DFT results

Within r2SCAN molecular dynamics, the recoil ejection of Ga from the surface of unterminated amorphous InGaZnO₄ (kick along the outward normal to the Ga atom, which has 4 Ga-O bonds to the surface and lies 1.28 Å below the highest atom, 1.16 nm² cell at 0 K, one trajectory after a recoil of 14.85 eV) (remark: a learned potential made the glass) is found to have a mag. moment on the Ga (atomic spheres, 77.22 fs) of 0.01 Bohr magnetons, a mag. moment on the Ga (atomic spheres, 94.13 fs) of 0.00 Bohr magnetons, a mag. moment on the Ga (atomic spheres, 109.13 fs) of 0.00 Bohr magnetons and a mag. moment on the Ga (atomic spheres, 130.13 fs) of 0.07 Bohr magnetons.